Simulation summary

crystal  symmetry  system  method  remark  result
rutile SnO₂  -  complex formed by a missing Sn atom and a F dopant on an O site, global-minimum configuration found for each charge state  DFT-r2SCAN  not checked against measurements  defect relaxation volume in charge state -2 at EF = E_VBM 6.9 Å³; relaxation volume in charge state -2 with the Fermi level at the conduction band minimum -10.3 Å³
clean, fully strained Si₀.₇₅Ge₀.₂₅(001)-2×1, lattice-matched in plane to Si (strain −1.0%)  -  reaction PH3(g) → PH2* + H* (dissociative adsorption; PH2 goes to the Si atom and H to the Ge atom) at the two atoms of one dimer (bare Si and bare Ge), cell cross-section 2.36 nm² parallel to the surface  r2SCAN+rVV10  one random arrangement of the alloy  new P-Si bond length in the product 2.27 Å; new H-Ge bond length in the product 1.53 Å
OH-covered amorphous SiO₂ (4.1 nm⁻²)  -  etch step (*O)SiF3 + HF(g) + HF(g) → *OH + HF(g) + SiF4(g) (HF breaking the last Si-O back bond, with a second HF as the proton's relay; once the site has reacted with 2 HF), initial Si site coordination: 3 F at 1.56/1.57/1.57 Å + 1 O at 1.60 Å, A_cell = 1.45 nm²  HSE06-D3(BJ)//r2SCAN+rVV10  not checked against measurements; one patch of a glass that a learned potential made; one site of one small amorphous model; the surface is metastable, as it has a lower form  pre-reaction coadsorption energy of both molecules, negative when bound -0.91 eV; E_rxn, isolated reactants to isolated products 0.01 eV; lowest reaction energy found among the sites, separated reactants to separated products -0.16 eV; ΔE_rxn (separated reactants → adsorbed products, before desorption) -0.76 eV
gaseous AsO2(OH)  -  name: hydroxodioxoarsenic  binary-encounter-Bethe (BEB) theory on Hartree-Fock orbitals with an ωB97M-V threshold  not checked against measurements  total electron-impact ionization cross section at the peak 6.84 Å²; position of the maximum in the electron ionisation cross-section 96 eV
Sr-doped, O-deficient tetragonal HfO₂ (P42/nmc) with Sr on 3.12% of cation sites and compensating vacancies on 1.56% of O sites  -  fully relaxed Hf₃₁SrO₆₃ supercell, one special quasi-random structure  DFT-r2SCAN  not checked against measurements; the tetragonal cell is distorted, and is tetragonal only on average  shortest pseudocubic lattice parameter 5.094 Å; intermediate pseudo-cubic cell parameter 5.099 Å; largest pseudocubic lattice parameter 5.191 Å
a-Si₃N₄ (4.3 NH₂/nm², 4.3 NH/nm²) after the reaction N-H* + MoO₂Br₂ → N-MoO₂Br* + HBr  -  reaction MoO2Br* + H2 → MoHO2* + HBr, 10 Pa gas pressure, 1.16 nm² cell  transition-state theory on rev-vdW-DF2//r2SCAN+rVV10  not checked against measurements; its edge-sharing tetrahedra may be unusually reactive; one patch of a glass that a learned potential made; the precursor's own reaction is doubtful; the slab has a lower form  activation energy of the reaction from the adsorbed state, from the local Arrhenius slope at 250 °C 1.22 eV; log10 of the first-order rate constant for reaction of the adsorbed species, in s⁻¹, at 250 °C -1.8; log10 of the fraction of impinging molecules that react at 250 °C -14.4
surface reaction BNB_ads → BN_ads + B_ads on single-crystal Ru(101̄5)  -  -  RPBE//rev-vdW-DF2  -  activation energy from the adsorbed reactant 1.21 eV
single gas-phase pair of neutral Cr and Tc atoms  -  lowest state found, classical two-body scattering using the repulsive portion of V(R), COM collision energy  scalar-relativistic ωB97M-V  not checked against measurements  momentum-transport cross section for collisions at 100 eV 3.51 Å²; momentum-transport cross section for collisions at 300 eV 2.31 Å²; momentum-transport cross section for collisions at 1000 eV 1.34 Å²; momentum-transport cross section for collisions at 3000 eV 0.700 Å²
TiSi₂  Fddd  Cᵢ migration, a < b < c setting, along [100], where transport is fastest, in 1 bar CH₄ + 1 bar H₂, extrapolated from the dilute limit with compound formation ignored  r2SCAN+rVV10 + harmonic transition-state theory on rescaled r2SCAN geometries and vibrations  not checked against measurements  common logarithm of the permeability coefficient in atoms per metre per second at 100 °C -24.0; common logarithm of the permeability coefficient in atoms per metre per second at 400 °C -1.0; common logarithm of the permeability coefficient in atoms per metre per second at 800 °C 9.9
gaseous hmds⁺  -  rearranged, cation of: bis(trimethylsilyl)aminyl radical  ωB97M-V//ωB97X-D3(BJ)  -  spin multiplicity of the ground state 1
bare Ir(111)  -  O atom (bonded to 3 Ir of the surface) of adsorbed atomic O, coverage 0.98 per nm²  PBEsol ΔSCF on r2SCAN+rVV10 geometries  not checked against measurements  O 1s chemical shift from oxygen bonded to 2 H in the free H₂O molecule, vacuum-referenced by adding the adsorbate-free surface's work function -3.73 eV
amorphous In-Ga-Zn-O (In:Ga:Zn = 1:2:1)  -  Ga atom (neighbours O at 1.93, 1.94, 1.99 and 2.09 Å; nearest metal Zn at 2.90 Å; 1.97 Å from the defect) with the most spin in its sphere at an O vacancy (charge +1; the missing O was bonded to 1 In, 1 Ga and 1 Zn; nearest metals Ga at 2.0 Å, Zn at 2.0 Å, In at 2.9 Å, Ga at 3.1 Å and Ga at 3.2 Å)  LAK on r2SCAN geometries  a learned potential made the glass; this form is never the stable one in HSE06  Ns↑ − Ns↓ in the atom's PAW sphere 0.093 electrons; p component of the local spin magnetization in the PAW sphere 0.096 electrons; d contribution to the atomic spin moment inside the PAW sphere 0.006 electrons
gaseous GeCl2(NEt2)  -  name: dichloro(diethylamido)germanium  ωB97M-V//ωB97X-D3(BJ)  not checked against measurements; spin-contaminated  vertical ionization potential 8.10 eV
gaseous SiH2MeCl  -  name: chloro(methyl)silane  ωB97X-D3(BJ)  -  net Hirshfeld charge on the Si atom 0.34 e; Hirshfeld partial charge of each terminal H ligand at the Si center -0.07 e; net Hirshfeld charge on the Me ligand -0.06 e; net Hirshfeld charge on the Cl atom -0.14 e
LaPt  Cmcm  DFT-r2SCAN optimised structure, a0 < c0 < b0  LAK + Boltzmann transport with a constant mean free path  the same calculation in r2SCAN missed its lab check  effective carrier density derived from the magnitude of the averaged Hall coefficient at 295 K 5.95 ×10²² cm⁻³; Hall mobility per nm of mean free path at 295 K 0.947 cm² V⁻¹ s⁻¹
slab model of the orthorhombic Pca21 HfO₂ (010) surface (free-standing, 2 cation layers)  -  P ∥ c, 2 H₂O(ads) per face, 26 Å² cell  LDA on r2SCAN+rVV10 geometries  not checked against measurements; sensitive to the arrangement of H  absolute value of the vacuum-level discontinuity across the film 0.00 eV